Simulation summary

Within PBEsol, the (001) surface of InI (space group Cmcm, No. 63) (thickness t = 4.7 Å) is found to have a VBM depth below vacuum of 5.1 eV.
Within r2SCAN, the (0001) surface of beta-Si<sub>3</sub>N<sub>4</sub> (thickness t = 4.4 Å) is found to have a VBM depth below vacuum of 6.0 eV.
Within HSE06@PBE, the (010) surface of SnGeO<sub>4</sub> (space group P2<sub>1</sub>/c, No. 14) (thickness t = 9.8 Å) is found to have a VBM depth below vacuum of 9.0 eV.
The (100) surface of HfNF (space group Pmn21) (8.3 Å film) was studied in optB88-vdW, where its VBM depth below vacuum equals 4.6 eV.
Within r2SCAN+rVV10, a sheet of TiBr3 (space group R-3) (1 layer) (remark: doubtful: the cells may be in different spin or electronic states, so their differences needn't come from the stated change) is found to have a VBM depth below vacuum of 5.5 eV.
Within HSE06@PBE, the (010) surface of Cd3SSe2 (space group Imm2) (6.4 Å film) is found to have a VBM depth below vacuum of 6.3 eV.
Within PBE+D3(BJ), a two-dimensional (2D) nanosheet of HfSe<sub>2</sub> (space group P6<sub>3</sub>/mmc, No. 194) (4 monolayers) is found to have a VBM depth below vacuum of 5.7 eV.
Within PBE, the (110) surface of Na<sub>4</sub>H<sub>3</sub>F (space group P4/mmm, No. 123) (thickness t = 7.2 Å) is found to have a VBM depth below vacuum of 4.3 eV.
Within PBE, the (11-20) surface of alpha-LiGaO<sub>2</sub> (space group R-3m, No. 166) (thickness t = 5.8 Å) is found to have a VBM depth below vacuum of 6.0 eV.
The (11-20) surface of B2NP (space group R3m) (5.8 Å film) was studied in vdW-DF-cx, where its VBM depth below vacuum equals 5.4 eV.
Within AM05, the (11-20) surface of WAlN2 (space group P3m1) (5.9 Å film) is found to have a VBM depth below vacuum of 3.7 eV.
Experimentally, Cs2SnI6 (Fm-3m) has an ionisation energy of 5.92 eV (approximate value, X-ray photoelectron spectroscopy). Within PBEsol, the (111) surface of Cs2SnI6 (space group Fm-3m) (6.7 Å film) is found to have a VBM depth below vacuum of 5.7 eV.